Simulation summary

Calculations on Co3Ag (Pm-3m) with MACE-MPA-0 (machine-learned potential) (remark: doubtful: the cell and its end members may not have kept one structure) yield an energy of mixing from Ag and Co in the Fm-3m structure of 367.7 meV/atom.